Calculated properties

TaW (space group Pm-3m), spin-orbit: if heavy by the Boltzmann equation for a metal (r2SCAN, scaled by Ziman's formula, with PBEsol's spin-orbit correction) → Ziman resistivity ρ_e-ph at T = 77 K (r²SCAN plus SOC correction, if any) 1.08 μΩ·cm
CuHg3O4 (space group C2/c), temperature: 300 by Boltzmann equation in r2SCAN+U → average phonon linewidth-to-frequency ratio at 300 K from the Boltzmann transport equation with r2SCAN+U 3.20 %, κ_C/(κ_P + κ_C) at T = 300 K (r2SCAN+U phonon BTE) 14.00 %
ScSnS2 (space group R-3m) by r2SCAN+rVV10 → ΔH_f -1.40 eV/atom
Ir3La2Ni (space group R-3m) by r²SCAN → r2SCAN full-QHA average linear CTE at 300 K 10.2 ppm/°C, r²SCAN fraction of the positive part of CTE(300 K) compensated by modes with γ_i < 0 0.00 %, absolute difference between the r2SCAN mean linear thermal expansion coefficient from 300 to 1000 K and 8 × 10⁻⁶/K 1.9 ppm/°C
Ag2CuO4 (space group P2_1/c) by HSE06, on the structure from r2SCAN+U → optical permittivity ε_opt 8.44
BeTaTe (space group Cmcm) by anisotropic Eliashberg theory in r2SCAN → Tc within anisotropic Migdal-Eliashberg theory at the r2SCAN level 5.4 K
CaCdSb2Yb (space group Cmc2_1) by HSE → theoretical min. direct gap 0.91 eV
BiCl6Sc (space group P-31c) by r²SCAN → magnetic moment per atom 0.00 μ_B/atom
AgGaSi2P4 (space group I-4) by r²SCAN → ΔH_f -0.25 eV/atom
RbNbSe2 (space group P63/mmc) by r2SCAN+rVV10 → magnetic moment per atom 0.00 μ_B/atom
CsIO3 (space group R3m), temperature: 300 by Boltzmann equation in r2SCAN → average κ_L (r2SCAN, 300 K) 1.07 W/mK, lattice thermal conductivity along the least conductive direction at 300 K (BTE, r2SCAN) 1.02 W/mK, max/min LTC anisotropy at 300 K (DFT-r2SCAN + BTE) 1.08, r2SCAN BTE mode-averaged phonon linewidth normalized by frequency at 300 K 5.80 %, relative coherence contribution to the lattice thermal conductivity at 300 K (BTE, r2SCAN) 10.00 %
AgCd2Te4Tl (space group Pmn2_1), temperature: 300, bands: hse06, carriers: electrons, doping: 19 by AMSET without the carriers' screening of phonons (r2SCAN's bands fitted to HSE06's, with spin-orbit coupling) → S (AMSET, n_e = 10¹⁹ cm⁻³, T = 300 K) -60 μV K⁻¹, maximum n-type power factor at 300 K (AMSET) 3.8 μW/(cm K²), peak n-type thermoelectric power factor S²σ at 300 K along the most favorable axis, from AMSET 4.2 μW/(cm K²), AMSET peak σS² along the most favourable axis divided by σS² along the least favourable axis at equal n-type doping and 300 K 1.2, peak n-type ZT at 300 K with an assumed lattice thermal conductivity 0.11
PtSiTi (space group F-43m), temperature: 300 by Boltzmann equation in r2SCAN+rVV10 → average lattice thermal conductivity at 300 K from the Boltzmann transport equation with r2SCAN 30.37 W/mK, lattice thermal conductivity along the least conductive direction at 300 K (BTE, r2SCAN) 30.37 W/mK, max/min LTC anisotropy at 300 K (DFT-r2SCAN + BTE) 1.00, mean phonon Γ/ω (r2SCAN+vdW, 300 K) 0.4 %, relative coherence contribution to the lattice thermal conductivity at 300 K (BTE, r2SCAN) 0.78 %
LiS4Se3Sm3Sn (space group P6_3) by r²SCAN → ΔH_f -1.76 eV/atom
TaVC (space group P3m1) by r²SCAN → bulk modulus K 250 GPa
GeO8Sn3 (space group Cmmm) by r²SCAN → density ρ 6.78 g/cc, decomposition energy (negative if stable) 30 meV atom⁻¹, E_coh 4.86 eV/atom